formula & system & functional & remark & energy difference ΔE with respect to the polar phase [meV per 5-atom cell] \\
\hline
α-In2Se3-type monolayer of Al2Se2Te (Se-Al-Se-Al-Te from the bottom) & AbBaC-stacked polar form on its own relaxed lattice, the reference polar form having its fourfold metal below & r²SCAN+rVV10 & not checked against measurements & 7.67 \\